[r2SCAN+U] Ce2W3O12 in C2/c: 2p-projected electron count per O site in the occupied bands = 4.8, O 2p-band center vs. VBM (occupied states) = -4.73 eV
[r2SCAN+rVV10] AsHSr₂ in P2₁/c, no. 14: electron effective mass = 1.00 m0
[r2SCAN+rVV10] CsCaGaTe3 in Cmcm: cell volume per atom = 37.1 A^3/atom
[r2SCAN+U] Cr₂O₇Y₂ in I4₁/a, no. 88: m* of holes parallel to the (001) plane = 2.6 m0, effective mass of holes in the c direction = 7.0 m0
[r2SCAN meta-GGA] PtSb₂Ti₆ in P-62m, no. 189: density of states at the Fermi level = 0.77 per eV per atom
[r2SCAN meta-GGA] Sr2CaMg6 in P6/mmm: first-neighbor distance r(Mg–Mg) = 3.08 Å, Ca–Mg nearest-neighbor distance = 3.60 Å, Sr–Mg nearest-neighbor distance = 3.66 Å
[r2SCAN meta-GGA] Ba₂IrO₃ in Immm, no. 71: partial DOS of Ba 5d states at EF per eV and Ba atom = 0.040, partial DOS of Ir 5d states at EF per eV and Ir atom = 1.01, partial DOS of O 2p states at EF per eV and O atom = 0.16
[r2SCAN+U] Ca₂CrO₆Sc in P2₁/c, no. 14: modulus of rigidity = 88.6 GPa, modulus of elasticity in tension = 227 GPa, Poisson ratio (ν) = 0.28, density = 4.02 g cm⁻³, inverse volume compressibility = 170 GPa, A^U = 0.14
[r2SCAN+rVV10] AuBi₄Pd₃Sr₂ in P-4m2, no. 115: Im ε_inter at ħω = 3 eV = 8.8, Im ε_inter at ħω = 5 eV = 6.6
[r2SCAN+rVV10] Ba₂S₂Se₂U in I4/mmm, no. 139: average volume of barium atoms by Bader partitioning = 29.6 Å3, average volume of uranium atoms by Bader partitioning = 18.7 Å3, average volume of selenium atoms by Bader partitioning = 44.5 Å3, average volume of sulfur atoms by Bader partitioning = 28.4 Å3
[r2SCAN+U] NiSnF4 in C2/c: E_hull = 80 meV/atom, density = 4.45 g cm⁻³, formation enthalpy with spin-orbit coupling = -2.278 eV/atom
[r2SCAN+rVV10] C₆H₁₆N₂O₆P₂Pb in C2/c, no. 15: stiffness coefficient c44 = 9.3 GPa, stiffness coefficient c55 = 13.9 GPa, stiffness coefficient c66 = 5.4 GPa, stiffness coefficient c15 = -13.6 GPa, stiffness coefficient c25 = -2.4 GPa, stiffness coefficient c35 = -2.1 GPa
[r2SCAN+rVV10] C₂₆H₃₀O₁₀ in P-1, no. 2: energy spacing of the two uppermost valence bands = 0.34 eV
[r2SCAN+rVV10] Br₅CsTl₄ in Immm, no. 71: density of states effective mass for electrons = 0.83 m0, conduction band effective density of states Nc at 300 K = 1.9e+19 per cm³, gap to the next-higher conduction band = 0.17 eV, effective mass of a hole (m*h) = 0.85 m0, hole DOS mass mdh = 1.4 m0, 300 K effective density of valence-band states NV = 4.3e+19 per cm³
[r2SCAN meta-GGA] Cu2CdMnS4 in I-42m: avg. Bader charge (Cu) = 0.64 e, avg. Bader charge (Cd) = 0.93 e, avg. Bader charge (Mn) = 1.23 e, avg. Bader charge (S) = -0.86 e
[r2SCAN meta-GGA] Sr2Zn2Sn in C2/m: Im ε_inter at ħω = 3 eV = 12, Im ε_inter at ħω = 5 eV = 4.0